Simulation summary

HSE06 predicts that As4 P1 Sc5 [Immm] has a calculated band gap of 0.00 eV.

HSE06 predicts that Ba1 Ir1 Rh1 Sn2 [I-4m2] (under biaxial strain of -1.2% in the (100) plane) has a calculated band gap of 0.00 eV.

PBEsol gives Cr1 La1 O4 [C2/c] (with the lattice vectors of LaMoO4) a calculated band gap of 0.00 eV.

PBEsol predicts that Ga1 O1 [P41212] has a calculated band gap of 3.57 eV.

optB86b-vdW predicts that Nb3 P4 [Immm] has a calculated band gap of 0.00 eV.

MN12-SX predicts that C15b Laves phase CaMgNi4 has a calculated band gap of 0.00 eV.

HSE06 predicts that Rb1 S1 Sc1 Se1 [R3m] (with the lattice vectors of KScSSe) has a calculated band gap of 2.47 eV.

HSE06 predicts that Ag2 Ge1 Hg1 S2 Te2 [Ama2] has a calculated band gap of 0.26 eV.

r²SCAN+D3(BJ) gives C3H6O [P21/c] a calculated band gap of 3.95 eV.

r²SCAN+rVV10 predicts that Co2Cu2Al3 [I4mm] has a calculated band gap of 0.00 eV.

HSE06+D3(BJ) gives hexagonal Sb2Te [P-3m1] (under +1.5% shear between [11-20] and [1-100]) a calculated band gap of 0.00 eV.

PBEsol gives Co1 Pd3 Pt12 [P4/mmm] a calculated band gap of 0.00 eV.

WC predicts that SrMgPt4Sn2 [R-3m] has a calculated band gap of 0.00 eV.

BLYP gives AuInGa4Se8 [P-42m] a calculated band gap of 0.00 eV.

GLLB-SC predicts that Br5 Cl1 Ge1 Rb2 [I4mm] (under biaxial strain of +2.4% in the (001) plane) has a calculated band gap of 2.54 eV.

HISS gives Ag2 Ca3 Ga1 [P4/mmm] (under biaxial strain of -2% in the (100) plane) a calculated band gap of 0.00 eV.